{"compound": "F diffusion into the Sc-terminated ScSi(010) surface", "system": "axes c < a < b, weakest-bound atom of a 10.3 F atoms/nm² adlayer (6 per cell), others kept on the surface, from its most stable surface site to its most stable site within 2.15 Å below the surface", "method": "rev-vdW-DF2 + harmonic transition-state theory", "remark": "not checked against measurements; rough, as the saddle is mainly a motion of other atoms; the saddle leads to a state with another adatom moved", "log₁₀[k(200 °C)/s⁻¹]": -1.2, "log₁₀[k(300 °C)/s⁻¹]": 1.2, "log₁₀[k(400 °C)/s⁻¹]": 2.9}
{"compound": "subsurface F migration toward the (111) surface of Mo", "system": "weakest-bound of 3 F adatoms per supercell (5.8 atoms/nm²), from its preferred site 2.15 to 4.3 Å below the surface to its preferred subsurface site in the top 2.15 Å, others still adsorbed", "method": "rev-vdW-DF2 + harmonic transition-state theory", "remark": "not checked against measurements", "log₁₀[k(200 °C)/s⁻¹]": 9.7, "log₁₀[k(300 °C)/s⁻¹]": 10.3, "log₁₀[k(400 °C)/s⁻¹]": 10.7}